formula & space group & case & theory & result \\
\hline
Ta4AuC2As & P-6m2 & (0001) in-plane biaxial strain of +1.6%, no out-of-plane cell relaxation & TM & N(E) within ~0.2 eV of EF 0.365 states/eV per atom; strain energy Es 10.58 meV per atom; mean biaxial stress (tension positive) 7.458 GPa \\
SnMo2S5Te & P3m1 & - & r2SCAN+D3(BJ) & cell parameter a 3.371 angstrom; c-axis length 18.72 angstrom; volumetric mass density 5.396 g/cm3; average nearest-neighbour interatomic distance 2.503 angstrom \\
MgSc2SiO6 & R-3 & - & r²SCAN & calculated min. direct gap 5.215 eV \\
SiBi4Te7 & P-3m1 & -1.5% biaxial strain in the (0001) plane & rev-vdW-DF2 & calculated min. direct gap 0.458 eV \\